DFT results

The neutral C<sub>Si</sub> defect (site 2 of 3) in Hf<sub>2</sub>WSi<sub>3</sub>C<sub>6</sub> (space group #156) (supercell size: 36 atoms) was studied in TASK, where its density of states N(E) averaged over approximately E<sub>F</sub> ± 0.4 eV equals 0.166 states/eV per atom.

The Zn<sub>Al</sub> defect (next to 9 Al and 3 Cu) in Ag<sub>3</sub>Cu<sub>2</sub>Al<sub>3</sub> (space group #160) (1 out of 12) was studied in PBEsol, where its density of states N(E) averaged over approximately E<sub>F</sub> ± 0.4 eV equals 0.281 states/eV per atom.

Within r2SCAN, the C<sub>B</sub> defect (6-fold site) in Ta<sub>7</sub>Ru<sub>6</sub>B<sub>8</sub> (space group #175) (1 out of 16) is found to have a density of states N(E) averaged over approximately E<sub>F</sub> ± 0.4 eV of 0.389 states/eV per atom.

The neutral Cu<sub>i</sub> defect in Y<sub>3</sub>NiCu<sub>2</sub>Al<sub>3</sub> (space group #157) (supercell size: 27 atoms) was studied in r2SCAN+SOC, where its density of states N(E) averaged over approximately E<sub>F</sub> ± 0.4 eV equals 0.584 states/eV per atom.

The neutral v<sub>La</sub> defect in LaAgZn<sub>2</sub> (space group #225) (supercell size: 32 atoms) was studied in LDA, where its density of states N(E) averaged over approximately E<sub>F</sub> ± 0.4 eV equals 0.560 states/eV per atom.

Within HSE06, La<sub>3</sub>PdCu<sub>3</sub> (space group #44) is found to have a density of states N(E) averaged over approximately E<sub>F</sub> ± 0.4 eV of 0.666 states/eV per atom.

FeCo<sub>3</sub>B<sub>4</sub> (space group #6) was studied in r2SCAN, where its density of states N(E) averaged over approximately E<sub>F</sub> ± 0.4 eV equals 0.449 states/eV per atom, its DOS spin polarization near E<sub>F</sub> equals -24.10 % and its largest atomic spin magnetic moment equals 1.719 Bohr magnetons.

Within PBEsol, the S<sub>P</sub> defect in BaYP<sub>2</sub>O<sub>8</sub> (space group #164) (1 out of 6) is found to have a density of states N(E) averaged over approximately E<sub>F</sub> ± 0.4 eV of 0.650 states/eV per atom.

Within HSE06, Ru<sub>4</sub>RhNi<sub>3</sub> (space group #44) is found to have a density of states N(E) averaged over approximately E<sub>F</sub> ± 0.4 eV of 0.817 states/eV per atom.

The P<sub>N</sub> defect in La<sub>6</sub>Sn<sub>2</sub>NO (space group #225) (1 out of 4) was studied in mBEEF, where its density of states N(E) averaged over approximately E<sub>F</sub> ± 0.4 eV equals 0.821 states/eV per atom.

Ti<sub>3</sub>Ir<sub>2</sub>CoInGaAl (space group #6) was studied in LDA, where its density of states N(E) averaged over approximately E<sub>F</sub> ± 0.4 eV equals 0.630 states/eV per atom, its DOS spin polarization near E<sub>F</sub> equals 0.95 % and its largest atomic spin magnetic moment equals 0.199 Bohr magnetons.

Ca2Rh (space group Fm-3m) was studied in r2SCAN, where its density of states N(E) averaged over approximately E<sub>F</sub> ± 0.4 eV equals 0.607 states/eV per atom.

The Ti<sub>Y</sub> defect in YCu<sub>2</sub>Zn<sub>3</sub> (space group #191) (1 out of 6) was studied in PBEsol, where its density of states N(E) averaged over approximately E<sub>F</sub> ± 0.4 eV equals 0.470 states/eV per atom.

Within r2SCAN+rVV10, the Fe<sub>Mn</sub> defect (6-fold site) in Cr<sub>3</sub>Mn<sub>3</sub>Te<sub>8</sub> (space group #166) (1 out of 6) is found to have a density of states N(E) averaged over approximately E<sub>F</sub> ± 0.4 eV of 0.248 states/eV per atom, a DOS spin polarization near E<sub>F</sub> of 74.61 %, a net spin magnetisation per cell of 45 Bohr magnetons and a largest atomic spin magnetic moment of 4.386 Bohr magnetons.

Within r2SCAN+D4, a neutral Au vacancy (site 2 of 3) in Au5Cu3 (space group Cmmm) (32-atom cell) is found to have a density of states N(E) averaged over approximately E<sub>F</sub> ± 0.4 eV of 0.281 states/eV per atom.

Within LAK, the Zr<sub>Al</sub> defect (site 2 of 2) in D022 vanadium trialuminide (16.7% Zr-doped) is found to have a density of states N(E) averaged over approximately E<sub>F</sub> ± 0.4 eV of 0.487 states/eV per atom.